Computed values

According to r²SCAN, Ru_i diffusion in cubic yttria (path: the lowest for long-range travel, charge +2) (remark: a change of spin could lower the barrier; the supercell may bias an open shell's anisotropy; a doubtful electronic state; not checked against measurements) has a rate of change of the diffusion barrier with equibiaxial tensile strain in the (001) plane, lowest value over orientations of -190 meV/%, a maximum ∂Em/∂ε_biax over orientations, (001) plane, tensile strain positive of 110 meV/%, a min. dE_m/dε over orientations (uniaxial stress ∥ [110], tensile ε > 0) of -164 meV/% and a (∂Em/∂ε)_max over orientations, uniaxial stress along [110], tension positive of 96 meV/%.